DFT results

Within hybrid DFT (HSE06), CrSnO4 [No. 198] (in the WSnO4 lattice) is found to have a theoretical smallest direct gap of 3.354 eV.
PdSnTe4 [C2/m] was studied in rVV10, where its bulk modulus equals 42 GPa.
Pt3CuAl2 [No. 156] (ε_biax = +1.2% in the (0001) plane) was studied in WC, where its density of states within about 0.2 eV of the Fermi level equals 0.493 states/eV per atom, its energy relative to the unstrained cell equals 3.326 meV/atom and its mean in-plane stress, positive in tension equals 3.011 GPa.
Within GFN1-xTB (tight binding), TiSi4C5 [No. 82] is found to have a shear modulus (Hill average) of 95.79 GPa, a Young's modulus (Hill average) of 244.8 GPa, an elastic constant C11 of 287.8 GPa, an elastic constant C12 of 123.4 GPa and an elastic constant C13 of 140.1 GPa.